With RPBE ΔSCF on r²SCAN+rVV10 geometries, we obtain for a surface W atom (bonded to H and 10 W, and to C of the adsorbate; level with the adsorbate-free surface's top heavy atom) beside intact adsorbed (benzene)(1,3-cyclohexadiene)ruthenium on clean W(110) (adsorbate coverage of 0.88 per nm²) (remark: its lab check passed, but had no case like this; partly dissociated, with a bond stretched by over 18%) a W 4f7/2 core-level binding energy relative to E_F (calibrated against one experimental peak) of 31.12 eV and a XPS chemical shift of W 4f7/2 from the substrate component of -0.27 eV.